Crystal	Space group	Functional	Remark	Calculated Eg (incl. any SOC shift) − STH level depth [eV]
Cu2SO4	Fddd	derived from HSE06, and from the study of self-trapping (r²SCAN, with the carrier's self-interaction removed), with any spin-orbit correction	-	2.61
Lu1 O9 Ta3	Pmc2_1	derived from HSE06, and from the study of self-trapping (r²SCAN, with the carrier's self-interaction removed), with any spin-orbit correction	-	2.86
Ag1 B3 O5	P2_12_12	derived from HSE06, and from the study of self-trapping (r²SCAN, with the carrier's self-interaction removed), with any spin-orbit correction	-	2.57
As1 F10 K1 Na1 Sb1	P1	derived from HSE06, and from the study of self-trapping (r²SCAN+rVV10, with the carrier's self-interaction removed), with any spin-orbit correction	-	0.83
TlDy15O23(O2)	P1	derived from HSE06, and from the study of self-trapping (r²SCAN, with the carrier's self-interaction removed), with any spin-orbit correction	4f levels left out	1.60
Al12 Ba5 O24 Sn1	P3	derived from HSE06, and from the study of self-trapping (r²SCAN, with the carrier's self-interaction removed), with any spin-orbit correction	-	3.17